Calculations on N2 O1 Zr2 (P1, triclinic) with r2SCAN yield an electron effective mass m_e* at 38° from c of 0.66 m₀, an electron effective mass at 28° from the normal to the ac plane of 0.74 m₀ and an electron effective mass at 42° from the b axis of 0.77 m₀. Calculations on AgRhF6 (Fm-3m) with r2SCAN yield a local magnetic moment on Ag of 0.08 μB, a local magnetic moment on Rh of 1.02 μB and a local magnetic moment on F of 0.10 μB. Calculations on Sn3 Ti12 Zr1 (Pmmm, orthorhombic) with r2SCAN yield an enthalpy of formation of -0.21 eV/atom. With r2SCAN, we obtain for KAgSO4 (P31c) an average volume per atom of 16.2 Å³/atom. With r2SCAN, we obtain for Ag2 Al1 F6 K1 (R-3, rhombohedral) an EFG tensor eigenvalue V_zz for K of 1.58 ×10²¹ V/m², an electric field gradient asymmetry η at the potassium nucleus of 0.00, a K quadrupolar coupling magnitude of 2.30 MHz, a max. NQR freq. (K) of 1.15 MHz, an EFG tensor eigenvalue V_zz for Ag of 6.23 ×10²¹ V/m² and an electric field gradient asymmetry η at the silver nucleus of 0.00. With r2SCAN+rVV10, we obtain for Ge2 Hg3 K2 S8 (Aea2, orthorhombic) a K 3p electron count per atom (filled states) of 6.0, a centre of gravity of the occupied K 3p states with respect to the top of the valence band of -13.01 eV, a Hg 5d electron count per atom (filled states) of 9.9, a centre of gravity of the occupied Hg 5d states with respect to the top of the valence band of -6.61 eV, a Ge 4s electron count per atom (filled states) of 1.2 and a centre of gravity of the occupied Ge 4s states with respect to the top of the valence band of -10.36 eV. Calculations on C3 N3 O1 Zr8 (R-3m, rhombohedral) with r2SCAN yield a mean Bader effective charge Q_B of Zr of 1.75 e, a mean Bader effective charge Q_B of C of -2.23 e, a mean Bader effective charge Q_B of O of -1.48 e and a mean Bader effective charge Q_B of N of -1.94 e. With r2SCAN, we obtain for Sc2NSe (R-3m) a C11 of 255 GPa, a C12 of 74.0 GPa, a C13 of 73.2 GPa, a C33 of 259 GPa, a C44 of 98.9 GPa and a C14 of 8.9 GPa.